At the DFT (r2SCAN) level, a pair of hydrogen and nitrogen interstitials in Cu (copper) [No. 225] (108-site supercell, 2.70 Å apart, sharing 2 host neighbours, H beside 6 Cu, N beside 6 Cu) shows an excess relaxation volume of the pair over the two separated defects combined of 0.0 Å^3, a greatest distance moved by a host atom of 0.15 Å, a partial charge on hydrogen from Bader analysis of -0.29 e, a nearest H–Cu separation of 1.76 Å, a partial charge on nitrogen from Bader analysis of -1.21 e and a nearest N–Cu separation of 1.91 Å.